Calculated properties

* Y<sub>3</sub>PdNiCuAl<sub>3</sub> in P3, trigonal, neutral point defect Y<sub>Al</sub>, supercell size: 27 atoms, reference: pure elements: PBEsol energy of formation 1.28 eV
* InGeI<sub>3</sub> in Cmcm, orthorhombic, neutral point defect V<sub>In</sub>, supercell size: 30 atoms, reference: pure elements: PBEsol energy of formation 0.99 eV
* TaGe<sub>2</sub> in P3<sub>2</sub>12, trigonal, neutral point defect V<sub>Ta</sub>, Ge-rich environment, 27 atoms per supercell: optB88-vdW (remark: doubtful: it includes the strain energy of another functional's geometry) energy of formation 1.41 eV
* Fr<sub>3</sub>LuF<sub>6</sub> in I4/m, tetragonal, neutral point defect V<sub>Fr</sub> (8-fold site), supercell size: 30 atoms, reference: pure elements: r2SCAN energy of formation 6.16 eV
* ZnAl<sub>2</sub>SeTe<sub>3</sub> in P1, triclinic, neutral point defect V<sub>Zn</sub>, supercell size: 35 atoms, reference: pure elements: PET-OMat-S (machine-learned potential) energy of formation 2.19 eV
* Zr2MoSi2 in P4/mbm, neutral Zr vacancy, 30-atom cell, from the pure elements: HSE06 (remark: doubtful: it includes the strain energy of another functional's geometry) energy of formation 5.19 eV
* Ba<sub>2</sub>Ta<sub>5</sub>O<sub>9</sub> in P4/mmm, tetragonal, neutral point defect V<sub>O</sub> (site 1 of 4), supercell size: 32 atoms, reference: pure elements: r2SCAN energy of formation 6.21 eV
* WVS3Se in P3m1, no. 156, Se_i⁰ center, 36-site supercell, all Δμ = 0 relative to the elemental phases: r2SCAN (remark: doubtful: it includes the strain energy of another functional's geometry) energy of formation 2.25 eV